Calculated properties

MgScRh in P-62m
functional: vdW-DF3-opt1
DOS near E_F (about ±0.2 eV): 0.629 states/eV per atom

Mg3Ca in P6_3/mmc
functional: r2SCAN
DOS near E_F (about ±0.2 eV): 0.495 states/eV per atom

CrB-type VB in Cmcm, biaxially strained by -1.2% in the (100) plane
functional: LDA
DOS near E_F (about ±0.2 eV): 0.300 states/eV per atom
mean Fermi velocity ⟨v_F⟩: 4.006 10⁵ m/s

Pt3Mg2Ca in P4/mmm, in the unit cell of CaMg2Au3
functional: rMS-RPBEl
DOS near E_F (about ±0.2 eV): 0.431 states/eV per atom

La2Ge2Se in R-3m, pressure: 6 GPa
functional: LDA
DOS near E_F (about ±0.2 eV): 0.335 states/eV per atom

Sn2InAu in P4mm
functional: HSE06
DOS near E_F (about ±0.2 eV): 0.346 states/eV per atom
mean Fermi velocity ⟨v_F⟩: 8.919 10⁵ m/s
second-order elastic constant C11: 62.76 GPa
second-order elastic constant C12: 68.00 GPa
second-order elastic constant C13: 51.40 GPa
second-order elastic constant C33: 64.05 GPa

Ti2ZnAl3 in Cmmm
functional: MS-B86bl
DOS near E_F (about ±0.2 eV): 0.473 states/eV per atom

Zn4S2SeTe in C2/m
functional: r2SCAN
DOS near E_F (about ±0.2 eV): 0.115 states/eV per atom

FeGe2 in I4/mcm, pressure: 3 GPa
functional: rMGGAC
DOS near E_F (about ±0.2 eV): 0.371 states/eV per atom
spin polarization near the Fermi level: -9.92 %
largest single-site spin moment (m_max): 2.028 Bohr magnetons
measured: FeGe2 (I4/mcm) at ambient pressure: ordered moment = 1 μB (for Fe, 4.2 K, approximate)

CuNb2CS2 in P3m1, -1.5% biaxial strain in (11-20), no Poisson relaxation
functional: PBEsol
DOS near E_F (about ±0.2 eV): 0.270 states/eV per atom
E_strained − E_unstrained: 8.968 meV atom⁻¹
average in-plane stress (tensile positive): -6.969 GPa

Y3SiC in Pm-3m
functional: WC
DOS near E_F (about ±0.2 eV): 0.410 states/eV per atom

Al3Mn4Si in P4/mmm
functional: PBEsol
DOS near E_F (about ±0.2 eV): 0.824 states/eV per atom
spin polarization near the Fermi level: -67.71 %
VRH shear modulus G: 73.85 GPa
E_VRH: 194.4 GPa
second-order elastic constant C11: 249.6 GPa
second-order elastic constant C12: 127.2 GPa

Zn2Sc2Zr in I4/mmm, on the lattice of Mg2Sc2Zr
functional: PBEsol
DOS near E_F (about ±0.2 eV): 1.027 states/eV per atom
ħω_p (directional average): 3.459 eV
in-plane Drude plasma frequency: 3.768 eV
Drude ħω_p (c-axis component): 2.736 eV
(ρλ)_avg over directions: 14.63 10⁻¹⁶ Ω m²
product of resistivity and electron mean free path in the ab plane: 12.49 10⁻¹⁶ Ω m²

MoTa3Si2 in Cmmm
functional: HSE06
DOS near E_F (about ±0.2 eV): 0.467 states/eV per atom

IrFe5 in C2/m
functional: mBEEF
DOS near E_F (about ±0.2 eV): 0.578 states/eV per atom
spin polarization near the Fermi level: -9.69 %
largest single-site spin moment (m_max): 2.845 Bohr magnetons

Pb in Im-3m
functional: PBEsol
DOS near E_F (about ±0.2 eV): 0.571 states/eV per atom
mean Fermi velocity ⟨v_F⟩: 13.57 10⁵ m/s
energy relative to the face-centred cubic (fcc) structure: 34.01 meV atom⁻¹

CoCsS2 in Immm
functional: TM
DOS near E_F (about ±0.2 eV): 0.742 states/eV per atom
spin polarization near the Fermi level: 18.87 %
largest single-site spin moment (m_max): 2.232 Bohr magnetons

SrRhGe3 in I4mm, at 7.5 GPa
functional: r2SCAN
DOS near E_F (about ±0.2 eV): 0.316 states/eV per atom

Ta2GeC in R3m
functional: HSE06
DOS near E_F (about ±0.2 eV): 0.214 states/eV per atom
mean Fermi velocity ⟨v_F⟩: 7.352 10⁵ m/s

Cu2V3 in I4/mmm
functional: PBEsol
DOS near E_F (about ±0.2 eV): 0.734 states/eV per atom
VRH shear modulus G: 73.17 GPa
E_VRH: 194.6 GPa
second-order elastic constant C11: 267.5 GPa
second-order elastic constant C12: 169.7 GPa
second-order elastic constant C13: 134.8 GPa

Zn4Pt3Pd in P4/mmm
functional: LDA
DOS near E_F (about ±0.2 eV): 0.194 states/eV per atom

Ge8SiC in Imm2, -3.6% biaxial strain in the (001) plane, other dimensions held
functional: r2SCAN+D3(BJ)-ATM
DOS near E_F (about ±0.2 eV): 0.046 states/eV per atom

GaIrRuMg in F-43m, in the unit cell of MgRuIrSn
functional: PBEsol
DOS near E_F (about ±0.2 eV): 0.989 states/eV per atom
mean Fermi velocity ⟨v_F⟩: 4.434 10⁵ m/s
ħω_p (directional average): 6.306 eV
(ρλ)_avg over directions: 6.534 10⁻¹⁶ Ω m²

YMg2As2 in P-3m1
functional: PBEsol
DOS near E_F (about ±0.2 eV): 0.337 states/eV per atom
VRH shear modulus G: 38.82 GPa
E_VRH: 98.09 GPa
second-order elastic constant C11: 112.3 GPa
second-order elastic constant C12: 49.39 GPa
second-order elastic constant C13: 47.21 GPa